Simulation summary

In3Al3N4As2 in P3m1 (+0.75% biaxial strain in the (0001) plane) was studied in LAK, where its computed band gap equals 0.00 eV.